LAK on r2SCAN geometries run on underdense amorphous InGaZnO4 of density 5.24 g/cm³, Ga atom (bonded to 4 O; 2.06 Å from the defect) at an O vacancy holding one H (charge +1; as H on metal; the missing O was bonded to 2 Ga and 1 Zn; nearest metals Ga at 1.8 Å, Ga at 2.1 Å, Zn at 2.7 Å, In at 3.6 Å and In at 3.9 Å) (remark: such values missed their lab check; a learned potential made the glass) finished: ⁷¹Ga C_Q = 48.8 MHz